First-principles data

compound & space group & system & theory & remark & result \\
\hline
4H-SiC & P63mc & Os on Si's site, 4H polytype, charge -1, spin 1/2, on the hexagonal site of Si, about Cs symmetry, nucleus: C with 4 Si at 1.88 to 1.90 Å, 4.77 Å from the atom with the most spin, mean of 2 alike & DD-PBE0 on HSE06 geometries & - & isotropic ¹³C hyperfine coupling a 26.5 MHz; axial ¹³C hyperfine coupling b (A∥ = a + 2b) 1.28 MHz; net spin on the atom (in its Voronoi cell) 0.017 electrons \\
cubic diamond (carbon) & - & gold on a lattice site (AuC), charge -2, spin 1/2, about Cs symmetry, nucleus: C with 4 C at 1.52 to 1.55 Å, 5.36 Å from the atom with the most spin & r2SCAN on HSE06 geometries & in a test radical the isotropic part was over 25% off the all-electron value & isotropic ¹³C hyperfine coupling a 21.3 MHz; axial ¹³C hyperfine coupling b (A∥ = a + 2b) 1.55 MHz \\